With r2SCAN, we obtain for CsCl-type TmAu [Pm$\bar{3}$m, #221] an a of 3.522 Å. In experiments on TmAu (Pm-3m), a = 3.516 Å (CsCl type, 298 K). Calculations on stannite Cu2ZnGeSe4 [I-42m] with vdW-DF-cx yield a formation energy from the elements of -0.3 eV per atom.